DFT results

Crystal; Space group; Case; Theory; Remark; Result
wurtzite AlN; P63mc; Al on N's site, charge +1, spin 3/2, about C3v symmetry, nucleus: N with 4 Al at 1.85 to 1.90 Å, 3.46 Å from the atom with the most spin, mean of 3 alike; HSE06; -; "isotropic ¹⁴N hfcc 3.31 MHz; ¹⁴N anisotropic hyperfine constant b (A∥ = a + 2b) 0.68 MHz; e²Qq/h (¹⁴N) 0.31 MHz; EFG asymmetry (V_xx − V_yy)/V_zz 0.59; net unpaired spin inside the atomic Voronoi polyhedron 0.040 electrons; integrated s spin density inside the atomic PAW sphere 0.004 electrons"
β-Si3N4; -; P_Si, charge 0, spin 1/2, about C1 symmetry, nucleus: N with 1 P at 1.69 Å and 2 Si at 1.74 to 1.75 Å, 1.69 Å from the atom with the most spin; HSE06; this charge is never the stable one; "isotropic ¹⁴N hfcc 23.4 MHz; ¹⁴N anisotropic hyperfine constant b (A∥ = a + 2b) 2.76 MHz; e²Qq/h (¹⁴N) -3.21 MHz; EFG asymmetry (V_xx − V_yy)/V_zz 0.53; net unpaired spin inside the atomic Voronoi polyhedron 0.069 electrons; integrated s spin density inside the atomic PAW sphere 0.007 electrons"
cubic BN; F-43m, no. 216; B_i, charge +2, spin 1/2, about C3v symmetry, nucleus: N with 5 B at 1.48 to 1.71 Å, 1.48 Å from the atom with the most spin, mean of 3 alike; r2SCAN on HSE06 geometries; "this charge is never the stable one; in a test radical the isotropic part was over 25% off the all-electron value"; "isotropic ¹⁴N hfcc 8.91 MHz; ¹⁴N anisotropic hyperfine constant b (A∥ = a + 2b) 2.53 MHz"
wurtzite GaN; -; nearest-neighbor B_Ga–V_Ga pair, charge 0, spin 3/2, about C1 symmetry, nucleus: N with 3 Ga at 1.92 to 1.94 Å, 3.91 Å from the atom with the most spin; HSE06; -; "isotropic ¹⁴N hfcc 12.0 MHz; ¹⁴N anisotropic hyperfine constant b (A∥ = a + 2b) 12.3 MHz; e²Qq/h (¹⁴N) 4.00 MHz; EFG asymmetry (V_xx − V_yy)/V_zz 0.05; net unpaired spin inside the atomic Voronoi polyhedron 0.812 electrons; integrated s spin density inside the atomic PAW sphere 0.023 electrons"
β-Ga2O3; C2/m, no. 12; nearest-neighbor N_O–N_O pair, charge -1, spin 1/2, on the O site with 3 Ga at a mean 1.87 Å and the O site with 3 Ga at a mean 1.87 Å, about C2h symmetry, nucleus: N with 3 Ga at 1.85 to 1.90 Å, part of the defect and with the most spin, mean of 2 alike; r2SCAN on HSE06 geometries; "this charge is never the stable one; in a test radical the isotropic part was over 25% off the all-electron value"; "isotropic ¹⁴N hfcc 62.1 MHz; ¹⁴N anisotropic hyperfine constant b (A∥ = a + 2b) 24.3 MHz"
sinoite (Si2N2O); -; nearest-neighbor P_Si–H_i pair, charge +1, spin 1/2, about C1 symmetry, nucleus: N with 3 Si at 1.72 to 1.73 Å, 2.52 Å from the atom with the most spin; HSE06; this charge is never the stable one; "isotropic ¹⁴N hfcc 5.95 MHz; ¹⁴N anisotropic hyperfine constant b (A∥ = a + 2b) 2.03 MHz; e²Qq/h (¹⁴N) -2.21 MHz; EFG asymmetry (V_xx − V_yy)/V_zz 0.07; net unpaired spin inside the atomic Voronoi polyhedron 0.032 electrons; integrated s spin density inside the atomic PAW sphere 0.002 electrons"